- Sn3CdS4 (Pm-3m): GGA-PBEsol E_form -0.46 eV/atom
- Ag3Au3Cu (Imm2): r2SCAN+SOC (remark: doubtful: it includes the strain energy of another functional's geometry) E_form -0.03 eV/atom